α-Al2O3, rhodium-on-aluminum substitution, charge -1, spin 1/2, about C1 symmetry, nucleus: O with 3 Al at 1.78 to 1.93 Å and 1 Rh at 2.21 Å, 2.21 Å from the atom with the most spin | HSE06 | isotropic ¹⁷O hyperfine coupling a: -79.9 MHz | axial ¹⁷O hyperfine coupling b (A∥ = a + 2b): -16.1 MHz | quadrupole coupling eQVzz/h of ¹⁷O: 2.37 MHz | field-gradient asymmetry η: 0.63 | net spin on the atom (in its Voronoi cell): 0.096 electrons | net s spin on the atom (in its PAW sphere): 0.009 electrons
HfZrO4 (space group Pc), Co on Hf's site, polar orthorhombic phase, Hf and Zr in alternate (001) planes, charge -1, spin 2, about C1 symmetry, nucleus: O with 1 Hf at 2.10 Å, 2 Zr at 2.11 to 2.23 Å and 1 Co at 2.22 Å, 2.22 Å from the atom with the most spin | PBEsol on HSE06 geometries | isotropic ¹⁷O hyperfine coupling a: -9.35 MHz | axial ¹⁷O hyperfine coupling b (A∥ = a + 2b): -3.62 MHz | quadrupole coupling eQVzz/h of ¹⁷O: -1.03 MHz | net spin on the atom (in its Voronoi cell): 0.087 electrons
alpha-quartz SiO2, sodium–aluminum complex (Na_i–Al_Si), charge -1, spin 1/2, about C1 symmetry, nucleus: O with 2 Si at 1.60 to 1.61 Å, 3.83 Å from the atom with the most spin | r2SCAN on HSE06 geometries (remark: this charge is never the stable one; in a test radical the isotropic part was over 25% off the all-electron value) | isotropic ¹⁷O hyperfine coupling a: -15.0 MHz | axial ¹⁷O hyperfine coupling b (A∥ = a + 2b): -1.02 MHz
monoclinic ZrO2, sulfur-on-oxygen substitution, charge +3, spin 1/2, on the O site with 3 Zr at a mean 2.09 Å, about C1 symmetry, nucleus: O with 1 S at 1.64 Å and 3 Zr at 2.25 to 2.38 Å, 1.64 Å from the atom with the most spin | HSE06 (remark: this charge is never the stable one) | isotropic ¹⁷O hyperfine coupling a: -13.4 MHz | axial ¹⁷O hyperfine coupling b (A∥ = a + 2b): -19.6 MHz | quadrupole coupling eQVzz/h of ¹⁷O: -8.08 MHz | field-gradient asymmetry η: 0.05 | net spin on the atom (in its Voronoi cell): 0.103 electrons | net s spin on the atom (in its PAW sphere): 0.002 electrons